According to SevenNet-l3i5 (machine-learned potential), MnFePt3Ni3 in P-4m2 has a lowest optical phonon at the zone centre (negative if imaginary) of 59.38 cm⁻¹. At the GGA-PBE level, ordered HgS0.5Te0.5 in P4/mmm shows a lowest optical phonon at the zone centre (negative if imaginary) of -27.86 cm⁻¹. At the GGA-PBEsol level, ordered Sn0.2Si0.8C in P3m1 (under biaxial strain of -0.8% in the (0001) plane) shows a lowest optical phonon at the zone centre (negative if imaginary) of 101.5 cm⁻¹. At the CHGNet 0.3.0 (machine-learned potential) level, Ni2SeO in P4/mmm shows a lowest optical phonon at the zone centre (negative if imaginary) of -178.6 cm⁻¹. According to PET-OMat-S (machine-learned potential), BaMnPBi in I4/mmm has a lowest optical phonon at the zone centre (negative if imaginary) of 30.99 cm⁻¹. At the GGA-PBEsol level, Co in Fd-3m shows a lowest optical phonon at the zone centre (negative if imaginary) of 39.22 cm⁻¹. According to MACE-MPA-0 (machine-learned potential), TaNiSi4 (tantalum nickel silicide) in R-3m has a lowest optical phonon at the zone centre (negative if imaginary) of 105.3 cm⁻¹. At the MACE-MPA-0 (machine-learned potential) level, ZrRu2N3 (zirconium ruthenium nitride) in Immm shows a lowest optical phonon at the zone centre (negative if imaginary) of -171.1 cm⁻¹. At the DFT-LDA level, TiSnSe4 (titanium tin selenide) in P3m1 (uniaxially strained by +0.75% along [0001]) shows a lowest optical phonon at the zone centre (negative if imaginary) of 19.02 cm⁻¹. According to rigid-ion Morse (force field), titanium orthosilicate in Cmmm (under biaxial strain of -1% in the (001) plane) has a lowest optical phonon at the zone centre (negative if imaginary) of -63.59 cm⁻¹. At the MACE-MPA-0 (machine-learned potential) level, Pt2Au2CdGe (platinum gold cadmium germanide) in P-6m2 shows a lowest optical phonon at the zone centre (negative if imaginary) of -67.99 cm⁻¹. According to PET-MAD-S 1.6+D3(BJ) (machine-learned potential), ordered Sc0.5In0.5N in Cm has a lowest optical phonon at the zone centre (negative if imaginary) of 119.2 cm⁻¹. According to SevenNet-l3i5 (machine-learned potential), intermetallic AuCu5Sn6 in P-3m1 has a lowest optical phonon at the zone centre (negative if imaginary) of 36.44 cm⁻¹. At the PET-OMat-S (machine-learned potential) level, Be2NiZnAl2 in Pm shows a lowest optical phonon at the zone centre (negative if imaginary) of -121.6 cm⁻¹. According to r²SCAN, fluorite-type cobalt disilicide in Fm-3m has a lowest optical phonon at the zone centre (negative if imaginary) of 339.6 cm⁻¹. According to revPBE+D3(BJ), PbSnPAs in R3m has a lowest optical phonon at the zone centre (negative if imaginary) of 30.95 cm⁻¹. At the rev-vdW-DF2 level, boron arsenide in P63/mmc (under biaxial strain of +1% in the (0001) plane) shows a lowest optical phonon at the zone centre (negative if imaginary) of 26.79 cm⁻¹. At the GGA-PBEsol level, Ca6ZrO8 (calcium zirconium oxide) in Fm-3m shows a lowest optical phonon at the zone centre (negative if imaginary) of 117.5 cm⁻¹ and a mean electronic relative permittivity of 3.711. At the SevenNet-0+D3(BJ) (machine-learned potential) level, orthorhombic dicalcium silicide (uniaxially strained by -1% along [010]) shows a lowest optical phonon at the zone centre (negative if imaginary) of 79.86 cm⁻¹. According to PBE+D3(BJ), Bi2Pd in I4/mmm (-1.2% uniaxial strain along [110]) has a lowest optical phonon at the zone centre (negative if imaginary) of 41.24 cm⁻¹. At the Tersoff (force field) level, ordered Si0.5Ge0.5 in Pmm2 (under biaxial strain of +1.6% in the (001) plane) shows a lowest optical phonon at the zone centre (negative if imaginary) of 125.2 cm⁻¹. According to SevenNet-0+D3(BJ) (machine-learned potential), CaLa2ZrO6 in P21/c has a lowest optical phonon at the zone centre (negative if imaginary) of 17.44 cm⁻¹. At the MACE-MPA-0 (machine-learned potential) level, CdScS2Cl in P2/m shows a lowest optical phonon at the zone centre (negative if imaginary) of -95.65 cm⁻¹. At the PET-OMat-S (machine-learned potential) level, CuGaSSe in Cc (under biaxial strain of +1.5% in the (001) plane) shows a lowest optical phonon at the zone centre (negative if imaginary) of 66.31 cm⁻¹. At the r²SCAN level, BaAlSi (barium aluminum silicide) in P-6m2 shows a lowest optical phonon at the zone centre (negative if imaginary) of 117.9 cm⁻¹. At the GGA-PBEsol level, chalcopyrite copper gallium diselenide (uniaxially strained by -0.5% along [110]) shows a lowest optical phonon at the zone centre (negative if imaginary) of 63.23 cm⁻¹. According to DFT-LDA, wurtzite indium nitride (under biaxial strain of -3% in the (10-10) plane) has a lowest optical phonon at the zone centre (negative if imaginary) of 81.41 cm⁻¹. At the DFT-LDA level, Al3In in I4/mmm (+2% biaxial strain in the (001) plane) (remark: doubtful: the k-mesh, or the interpolation on it, may be too coarse) shows a lowest optical phonon at the zone centre (negative if imaginary) of 126.2 cm⁻¹. According to SevenNet-l3i5 (machine-learned potential), BaCaSn2O6 (barium calcium tin oxide) in Pm has a lowest optical phonon at the zone centre (negative if imaginary) of -83.39 cm⁻¹. According to GGA-PBEsol, intermetallic Ag2CuAl in I-4m2 has a lowest optical phonon at the zone centre (negative if imaginary) of 111.4 cm⁻¹. At the PET-OMat-S (machine-learned potential) level, tetragonal copper(I) sulfide (uniaxially strained by -1% along [110]) shows a lowest optical phonon at the zone centre (negative if imaginary) of 47.57 cm⁻¹. According to GGA-PBE, ordered Mg0.75Zn0.25O in Cmmm (under biaxial strain of -1.2% in the (001) plane) has a lowest optical phonon at the zone centre (negative if imaginary) of 147.3 cm⁻¹ and a mean electronic relative permittivity of 3.651.